Simulation summary

- initially unpassivated tungsten (110) surface with chlorine adsorbed to an areal density of 7.1 atoms/nm², reaction Cl(g) → Cl(surface), cell area 0.85 nm²: RPBE//r2SCAN+rVV10 (remark: r2SCAN+rVV10 missed its lab check) mean reaction energy (from zero up to this coverage) -3.47 eV
- initially unpassivated aluminum (111) surface with nitrogen adsorbed to an areal density of 1.2 atoms/nm², reaction NH3(g) → N(surface) + 3/2 H2(g), cell area 0.83 nm²: rev-vdW-DF2//r2SCAN+rVV10 (remark: r2SCAN+rVV10 missed its lab check; a rebuilt layer, which a real surface needn't reach) mean reaction energy (from zero up to this coverage) -0.40 eV
- initially unpassivated platinum (111) surface with oxygen adsorbed to an areal density of 11.2 atoms/nm², reaction H2O(g) → O(surface) + H2(g), cell area 0.80 nm²: rev-vdW-DF2//r2SCAN+rVV10 (remark: r2SCAN+rVV10 missed its lab check; a rebuilt layer, which a real surface needn't reach; r2SCAN+rVV10's magnetism here may be an artefact) mean reaction energy (from zero up to this coverage) 1.50 eV
- m-HfO2(-111), clean before modification, with 5.3 O nm⁻² converted to 2 F each, reaction O(surface) + F2(g) → 2 F(surface) + 1/2 O2(g), cell area 1.31 nm²: r2SCAN+rVV10 (remark: not checked against measurements) mean reaction energy (from zero up to this coverage) -5.21 eV
- initially clean Ge(100)-p(2×2) with buckled dimers after adsorption of 9.4 O atoms per nm², reaction H2O(g) → O(surface) + H2(g), cell area 1.28 nm²: RPBE//r2SCAN+rVV10 (remark: r2SCAN+rVV10 missed its lab check on metals; a rebuilt layer, which a real surface needn't reach) mean reaction energy (from zero up to this coverage) -0.01 eV
- AlN(10-10), with one OH on each top Al and one H on each top N, after adsorbing 4.3 HF per nm², reaction HF(g) → HF(surface, split or whole), cell area 0.93 nm²: r2SCAN+rVV10 (remark: not checked against measurements; a rebuilt layer, which a real surface needn't reach; the starting surface has a lower form) mean reaction energy (from zero up to this coverage) -2.35 eV, mean reaction energy (from 2.2 per nm² up to this coverage) -2.54 eV
- monolayer MoS2 with 5.7 O per nm² adsorbed, reaction H2O(g) → O(surface) + H2(g), cell area 1.40 nm²: rev-vdW-DF2//r2SCAN+rVV10 (remark: not checked against measurements; a rebuilt layer, which a real surface needn't reach) mean reaction energy (from zero up to this coverage) 1.37 eV
- initially clean Si(100)-p(2×2) with buckled dimers after adsorption of 5.1 F atoms per nm², reaction HF(g) → F(surface) + 1/2 H2(g), cell area 1.18 nm²: RPBE//r2SCAN+rVV10 (remark: r2SCAN+rVV10 missed its lab check on metals) mean reaction energy (from zero up to this coverage) -1.68 eV
- initially bare (10-10)-oriented GaN after a surface uptake of 6.1 × 10¹⁴ HF/cm², reaction HF(g) → HF(surface, split or whole), cell area 0.99 nm²: RPBE//r2SCAN+rVV10 (remark: not checked against measurements) mean reaction energy (from zero up to this coverage) -2.25 eV, mean reaction energy (from 4.1 per nm² up to this coverage) -2.03 eV
- initially bare monoclinic ZrO2(-111), after replacing 6.8 O per nm² by 2 Br each, reaction O(surface) + Br2(g) → 2 Br(surface) + 1/2 O2(g), 1.33 nm² cell: r2SCAN+rVV10 (remark: not checked against measurements; a rebuilt layer, which a real surface needn't reach) mean reaction energy (from zero up to this coverage) 0.70 eV
- HF-adsorbed β-Si3N4(0001) (2.7 HF per nm², starting termination 6.0 F and 6.0 NH per nm²), reaction HF(g) → HF(surface, split or whole), cell area 1.50 nm²: HSE06//r2SCAN+rVV10 (remark: not checked against measurements; a rebuilt layer, which a real surface needn't reach) mean reaction energy (from zero up to this coverage) -0.81 eV, mean reaction energy (from 1.3 per nm² up to this coverage) -0.85 eV
- initially bare InP(110), after adsorbing 4.1 HF per nm², reaction HF(g) → HF(surface, split or whole), 1.47 nm² cell: RPBE//r2SCAN+rVV10 (remark: r2SCAN+rVV10 missed its lab check on metals; a rebuilt layer, which a real surface needn't reach) mean reaction energy (from zero up to this coverage) -0.70 eV, mean reaction energy (from 2.0 per nm² up to this coverage) -0.72 eV
- hydroxylated bixbyite Y2O3(111) surface bearing 3.1 bridging OH/nm², after 3.1 OH/nm² were substituted by Cl, reaction OH(surface) + HCl(g) → Cl(surface) + H2O(g), cell area 1.94 nm²: r2SCAN+rVV10 (remark: not checked against measurements) mean reaction energy (from zero up to this coverage) -0.73 eV, mean reaction energy (from 2.1 per nm² up to this coverage) -0.35 eV
- fluorinated rutile SnO2(110) surface with 4.7 terminal and 4.7 bridging F atoms per nm², in which 1.6 O atoms per nm² are then each replaced by 2 F, reaction O(surface) + 2 HF(g) → 2 F(surface) + H2O(g), cell area 1.29 nm²: rev-vdW-DF2//r2SCAN+rVV10 (remark: not checked against measurements; a rebuilt layer, which a real surface needn't reach; sensitive to the slab's thickness) mean reaction energy (from zero up to this coverage) 0.02 eV, mean reaction energy (from 0.8 per nm² up to this coverage) -0.05 eV
- Si0.5Ge0.5(100), with OH on each dimer's Si and H on its Ge, on alternate sides of the row, after replacing 3.3 OH per nm² by Cl, reaction OH(surface) + HCl(g) → Cl(surface) + H2O(g), cell area 1.23 nm²: rev-vdW-DF2//r2SCAN+rVV10 (remark: r2SCAN+rVV10 missed its lab check on metals; one random arrangement of the alloy) mean reaction energy (from zero up to this coverage) -0.24 eV, mean reaction energy (from 2.4 per nm² up to this coverage) -0.23 eV
- initially unpassivated copper (110) surface with sulfur adsorbed to an areal density of 11.2 atoms/nm², reaction 1/2 S2(g) → S(surface), cell area 0.72 nm²: r2SCAN+rVV10 (remark: this method missed its lab check; a rebuilt layer, which a real surface needn't reach) mean reaction energy (from zero up to this coverage) -1.96 eV, mean reaction energy (from 8.4 per nm² up to this coverage) -0.93 eV
- initially clean anatase TiO2(101) after substitution of 2.6 O atoms per nm², each by 2 F, reaction O(surface) + 2 HF(g) → 2 F(surface) + H2O(g), cell area 1.16 nm²: RPBE//r2SCAN+rVV10 (remark: not checked against measurements) mean reaction energy (from zero up to this coverage) -1.05 eV, mean reaction energy (from 1.7 per nm² up to this coverage) -1.03 eV
- initially clean diamond(100)-(2×1) with symmetric dimers after adsorption of 4.0 F atoms per nm², reaction HF(g) → F(surface) + 1/2 H2(g), cell area 1.01 nm²: HSE06//r2SCAN+rVV10 (remark: r2SCAN+rVV10 missed its lab check on metals; r2SCAN+rVV10's magnetism here may be an artefact) mean reaction energy (from zero up to this coverage) -1.02 eV
- bare TiN(100) following hydrogen adsorption, 1.4 × 10¹⁴ cm⁻² H added, reaction H(g) → H(surface), cell area 0.71 nm²: RPBE//r2SCAN+rVV10 (remark: not checked against measurements) mean reaction energy (from zero up to this coverage) -1.95 eV
- initially unpassivated iridium (111) surface with chlorine adsorbed to an areal density of 3.9 atoms/nm², reaction Cl(g) → Cl(surface), cell area 0.76 nm²: RPBE//r2SCAN+rVV10 (remark: r2SCAN+rVV10 missed its lab check) mean reaction energy (from zero up to this coverage) -2.47 eV
- rearranged configuration of the OH-covered amorphous InGaZnO4 surface after exchange of 5.2 OH groups per nm² for Cl, reaction OH(surface) + 1/2 Cl2(g) → Cl(surface) + 1/2 O2(g) + 1/2 H2(g), cell area 1.16 nm²: rev-vdW-DF2//r2SCAN+rVV10 (remark: not checked against measurements; a rebuilt layer, which a real surface needn't reach; one patch of a glass that a learned potential made) mean reaction energy (from zero up to this coverage) 1.08 eV
- rearranged form of amorphous SiO2 with OH, after adsorbing 1.4 HF per nm², reaction HF(g) → HF(surface, split or whole), 1.45 nm² cell: r2SCAN+rVV10 (remark: not checked against measurements; a rebuilt layer, which a real surface needn't reach; one patch of a glass that a learned potential made) mean reaction energy (from zero up to this coverage) -1.05 eV, mean reaction energy (from 0.7 per nm² up to this coverage) -0.90 eV
- hydroxylated bixbyite In2O3(111) surface bearing 3.4 bridging OH/nm², after 3.4 OH/nm² were substituted by Br, reaction OH(surface) + 1/2 Br2(g) → Br(surface) + 1/2 O2(g) + 1/2 H2(g), cell area 1.78 nm²: RPBE//r2SCAN+rVV10 (remark: not checked against measurements) mean reaction energy (from zero up to this coverage) 1.22 eV
- initially bare Ni(111), after adsorbing 19.2 Cl per nm², reaction 1/2 Cl2(g) → Cl(surface), 0.62 nm² cell: r2SCAN+rVV10 (remark: this method missed its lab check; a lower structure may exist; a rebuilt layer, which a real surface needn't reach) mean reaction energy (from zero up to this coverage) -1.59 eV, mean reaction energy (from 14.4 per nm² up to this coverage) -1.21 eV
- hydroxylated α-Al2O3(0001), with 15.3 bridging OH per nm², after replacing 15.3 OH per nm² by F, reaction OH(surface) + HF(g) → F(surface) + H2O(g), 1.37 nm² cell: RPBE//r2SCAN+rVV10 (remark: not checked against measurements) mean reaction energy (from zero up to this coverage) -0.57 eV, mean reaction energy (from 10.2 per nm² up to this coverage) -0.42 eV
- initially bare RuAl(110), after adsorbing 16.0 S per nm², reaction 1/2 S2(g) → S(surface), 1.00 nm² cell: RPBE//r2SCAN+rVV10 (remark: r2SCAN+rVV10 missed its lab check; a rebuilt layer, which a real surface needn't reach; r2SCAN+rVV10's magnetism here may be an artefact) mean reaction energy (from zero up to this coverage) -1.46 eV, mean reaction energy (from 12.0 per nm² up to this coverage) -0.82 eV
- initially bare Rh(100), after adsorbing 20.9 O per nm², reaction H2O(g) → O(surface) + H2(g), 1.15 nm² cell: RPBE//r2SCAN+rVV10 (remark: r2SCAN+rVV10 missed its lab check; a rebuilt layer, which a real surface needn't reach; its electronic state is in doubt; r2SCAN+rVV10's magnetism here may be an artefact; this coverage is unstable against its neighbours, or a lower structure was missed) mean reaction energy (from zero up to this coverage) 1.47 eV
- half-monolayer (2×1)-O structure on Mo(110), with O in threefold-coordinated hollows, after adsorbing F at an areal density of 14.3 × 10¹⁴ cm⁻², reaction F(g) → F(surface), cell area 1.12 nm²: rev-vdW-DF2//r2SCAN+rVV10 (remark: r2SCAN+rVV10 missed its lab check; a rebuilt layer, which a real surface needn't reach) mean reaction energy (from zero up to this coverage) -4.52 eV
- initially unpassivated ruthenium (10-10) surface with oxygen adsorbed to an areal density of 2.2 atoms/nm², reaction O(g) → O(surface), cell area 0.92 nm²: RPBE//r2SCAN+rVV10 (remark: r2SCAN+rVV10 missed its lab check; r2SCAN+rVV10's magnetism here may be an artefact) mean reaction energy (from zero up to this coverage) -5.30 eV
- initially unpassivated palladium (110) surface with chlorine adsorbed to an areal density of 7.0 atoms/nm², reaction HCl(g) → Cl(surface) + 1/2 H2(g), cell area 0.86 nm²: r2SCAN+rVV10 (remark: this method missed its lab check; its electronic state is in doubt; r2SCAN+rVV10's magnetism here may be an artefact) mean reaction energy (from zero up to this coverage) -1.04 eV
- fluorinated wurtzite ZnO(0001), with 5.6 bridging F per nm², after adsorbing 7.4 HF per nm², reaction HF(g) → HF(surface, split or whole), 1.08 nm² cell: RPBE//r2SCAN+rVV10 (remark: not checked against measurements; a rebuilt layer, which a real surface needn't reach; the polar slab has an unscreened field) mean reaction energy (from zero up to this coverage) -0.79 eV, mean reaction energy (from 5.6 per nm² up to this coverage) 0.00 eV
- initially unpassivated silver (111) surface with chlorine adsorbed to an areal density of 1.2 atoms/nm², reaction Cl(g) → Cl(surface), cell area 0.86 nm²: r2SCAN+rVV10 (remark: this method missed its lab check) mean reaction energy (from zero up to this coverage) -3.35 eV